Q: What does r2SCAN+rVV10//rev-vdW-DF2 give for adsorbed CH2CH on Al-terminated Ni2Al3(10-11) (remark: the same calculation in rev-vdW-DF2 missed its lab check)?
A: The formation energy (against CH4(g) and H2(g)) is 1.61 eV.

Task: estimate the HISS result for a regular C-C bond with an additional N near the polar 4H-SiC/SiO2 interface (model 4) (1.1 Å into the 4H-SiC from interface 1, the Si face, (0001), of 4H-SiC against SiO2) (remark: one site in one model; shallow levels aren't counted; the passivant doesn't stay bonded at the defect; the defect moves or rebonds away from this site; includes a wider rearrangement of the stack).
Answer: stable charge with the Fermi level at the VBM of 4H-SiC 1 e and stable charge with the Fermi level at the CBM of 4H-SiC -1 e

Task: estimate the rev-vdW-DF2//r2SCAN+rVV10 result for the reaction Ga(CO)2* + 3 F* → Ga vacancy + GaF3(CO)2(g) at a top Ga atom (originally bonded to 5 F) on five-coordinate site of GaF3(01-12) (2.01 nm² cell) (remark: not checked against measurements; a state may be metastable).
Answer: desorption energy of the etch product 2.42 eV

Q: What does BEEF-vdW on rev-vdW-DF2 geometries give for an ordered monolayer of the carboxylic acid C13H26O2 (R-COOH → RCOO* + ½ H2, R = dodecyl) on adsorbate-free Al(111) surface (4.15 molecules per nm², 2 per cell) (remark: not checked against measurements; a thicker slab binds a little more weakly)?
A: The reaction energy per molecule (from the uncoated surface and the gas, negative if favourable) is -2.41 eV.

Task: estimate the DFT-HSE06 result for the Y_Hf-W_Hf complex in ordered Hf0.5Zr0.5O2 [Pc, no. 7] (polar orthorhombic phase, Hf and Zr in alternate (001) planes, charge 0, spin 1/2, about C1 symmetry, nucleus: Zr with 7 O at 2.03 to 2.27 Å, 3.49 Å from the atom with the most spin) (remark: not checked against measurements).
Answer: quadrupole coupling eQVzz/h of ⁹¹Zr 23.2 MHz and field-gradient asymmetry η 0.68

Task: estimate the DD-PBE0 on HSE06 geometries result for C on O's site next to C on O's site in alpha-Al2O3 [R-3c] (charge -1, spin 1/2, about C1 symmetry, nucleus: Al with 3 O at 1.79 to 1.84 Å and 2 C at 1.93 to 1.95 Å, 1.95 Å from the atom with the most spin) (remark: the isotropic part lacks core polarization).
Answer: isotropic ²⁷Al hyperfine coupling a -1.69 MHz and axial ²⁷Al hyperfine coupling b (A∥ = a + 2b) 15.7 MHz

Task: estimate the HSE06 ΔSCF on r2SCAN+rVV10 geometries result for an F atom (bonded to Hf of the surface; accepting an H bond from O) of reacted XeF2 (split into Xe (with no bond to the surface) and 2 × F (on Hf)) on surface-hydroxylated m-HfO2(001) (7.6 OH_br/nm²) (coverage 0.95 per nm²) (remark: not checked against measurements; other products may be lower).
Answer: core-level F 1s binding-energy shift (relative to F bonded to Xe in gaseous XeF2) -2.86 eV

Q: What does DFT-r2SCAN give for Si substituting for P at the Al core of a 30° Shockley partial in AlP [F-43m, no. 216] (Burgers vector 1/6⟨112⟩, line along ⟨110⟩, glide plane (111), core structure: glide set, with its core atoms paired along the line, one defect per 15.5 Å of line) (remark: not checked against measurements; includes the potential of a charged line, which depends on the cell)?
A: The transition level above the bulk valence band (+1/-1, at the core) is 1.39 eV.

Q: What does LAK on r2SCAN geometries give for an In atom (bonded to 6 O; 2.41 Å from the defect) at interstitial H (charge +1; as a hydroxyl; nearest metals In at 2.4 Å, In at 2.4 Å, In at 2.8 Å, In at 2.9 Å and In at 2.9 Å) in indium gallium oxide (amorphous, 3 In per 1 Ga) (remark: such values missed their lab check, which had only other elements; a learned potential made the glass)?
A: The quadrupole coupling C_Q of ¹¹⁵In is 205 MHz.

Q: What does DD-r2SCAN give for interstitial B in BN [F-43m] (net spin 0 μB at charge +3 and 1 μB at charge +2) (remark: one charge is never the lowest (negative U); from an extrapolated curve; such values missed their lab check)?
A: The relaxation energy (charge +2, from the geometry of charge +3) is 2.85 eV.

Task: estimate the DFT-r2SCAN result for Fe_Si in sinoite (Si2N2O) (net spin 5 μB at charge -1 and 4 μB at charge -2) (remark: this method missed its lab check).
Answer: transition level above valence band (-1/-2) 4.27 eV and transition level below conduction band (-1/-2) 1.36 eV

Q: What does DFT-HSE06 give for migration of the Ni interstitial in rock-salt MgO (path: the lowest for long-range travel, charge +2) (remark: not checked against measurements)?
A: The migration barrier is 0.29 eV.

Task: estimate the ωB97M-V/C-PCM//B3LYP-D4 result for the aqueous cleavage of the Sn-O bond of Sn(CH3)(OH)2-OSn(OH)2CH3 (a cluster model of a tin-oxo resist) by water (helped by NH3) (3 further explicit waters, etchant at 1 mol/L, hydrolysis) (remark: this method missed its lab check; the change with temperature is unreliable; the metal has fewer neighbors than in many solids, so may react far more easily than its film; the metal may hold too few waters; ωB97M-V's barriers on metals are below measured ones; forms with a further bridge, which can be much lower, were left out).
Answer: log10 of the Eyring rate per bond in s⁻¹ (80 °C, 1 mol/L of etchant) 8.1

Task: estimate the RPBE ΔSCF on r2SCAN+rVV10 geometries result for a C atom (bonded to 2 H and 2 C; C-C 1.53 to 1.54 Å) of intact adsorbed BuPO3H2 on bare Mo(110) slab (coverage 0.65 per nm²) (remark: not checked against measurements).
Answer: core-level C 1s binding-energy shift (relative to C bonded to 2 H and 2 C in gaseous BuPO3H2, 1.52 and 1.53 Å from its heavy neighbours, after adding the adsorbate-free surface's work function) -0.38 eV

Task: estimate the harmonic transition-state theory on optB88-vdW//rev-vdW-DF2 result for the reaction AlH2(Cp)* → AlH(Cp)* + H* on Al-terminated D023-ZrAl3(110) (remark: the same calculation in rev-vdW-DF2 missed its lab check on barriers).
Answer: log10 of the forward rate constant in s⁻¹ (200 °C) 9.8, log10 of the forward rate constant in s⁻¹ (300 °C) 10.5, log10 of the forward rate constant in s⁻¹ (400 °C) 11.0, log10 of the backward rate constant in s⁻¹ (300 °C, per site at unit coverages) 11.9 and log10 of the reaction probability per collision from the gas (300 °C) 0.0

Task: estimate the RPBE on rescaled rev-vdW-DF2 geometries result for the Al-terminated NiAl(100) surface with one Al atom at 2.9 Å depth replaced by Ir (remark: the same calculation in rev-vdW-DF2 missed its lab check on pure metals; the clean slab may be magnetic).
Answer: substitution energy (Ir taken from solid Ir, Al returned to solid Al) 0.66 eV